Calculated properties

Calculations on Al5Cu [P-1] with SevenNet-l3i5 (machine-learned potential) yield a mean atomic volume of 16 A^3/atom. With DFT (PBEsol), we obtain for Mo4WTa [Cmmm] (-3% biaxial strain in the (010) plane) a lowest ω_opt(Γ) (< 0 if imaginary) of 143.7 cm-1. Calculations on TiGa2In2N5 [R3m] (on the lattice of In2Ga2AlN5) with HSE06 hybrid DFT yield a theoretical electronic band gap of 0.0 eV. Calculations on cubic antiperovskite Ca3NBi with DFT (PBEsol) yield a G_H of 50.86 GPa, a Young's modulus E in the Hill approximation of 118.6 GPa, an elastic constant C11 of 125.9 GPa, an elastic constant C12 of 25.64 GPa, an elastic constant C44 of 51.35 GPa and a Poisson's ratio (Voigt–Reuss–Hill average) of 0.166.